Within DFT-PBEsol, HoOs2Pb2 (I4/mmm, no. 139) is found to have a near-Fermi-level density of states (DOS, window half-width ≈ 0.2 eV) of 1.970 states/eV per atom, a spin polarisation near the Fermi level of -54.72 % and a maximum site-projected spin moment of 3.514 μ_B.
AuGaSi (F-43m, no. 216) was studied in DFT-r2SCAN, where its near-Fermi-level density of states (DOS, window half-width ≈ 0.2 eV) equals 0.327 states/eV per atom and its avg. Fermi velocity v_F equals 10.86 10⁵ m/s.
Within DFT-PBE, TaW4Ti3 (Cmmm, no. 65) is found to have a near-Fermi-level density of states (DOS, window half-width ≈ 0.2 eV) of 1.181 states/eV per atom.
Within optB88-vdW, TaAs (P-6m2, no. 187) (+3% biaxial strain in the (0001) plane, other dimensions held) is found to have a near-Fermi-level density of states (DOS, window half-width ≈ 0.2 eV) of 0.177 states/eV per atom, an avg. Fermi velocity v_F of 3.527 10⁵ m/s, an E_strain of 31.37 meV atom⁻¹ and an average in-plane normal stress (+ tensile, − compressive) of 8.756 GPa.
Within DFT-PBE, Hf2CN (R-3m, no. 166) (-2% biaxial strain in the (0001) plane) is found to have a near-Fermi-level density of states (DOS, window half-width ≈ 0.2 eV) of 0.218 states/eV per atom and an avg. Fermi velocity v_F of 9.158 10⁵ m/s.
Au4SnSb (R3, no. 146) (at 6 GPa) was studied in LAK, where its near-Fermi-level density of states (DOS, window half-width ≈ 0.2 eV) equals 0.339 states/eV per atom.
Within WC, BaNaSi4 (P2/m) is found to have a near-Fermi-level density of states (DOS, window half-width ≈ 0.2 eV) of 0.350 states/eV per atom.
Within DFT-r2SCAN, an isolated sheet of VSe2 (+2.4% biaxial strain in its plane) (remark: not the ground state; doubtful) is found to have a near-Fermi-level density of states (DOS, window half-width ≈ 0.2 eV) of 0.495 states/eV per atom.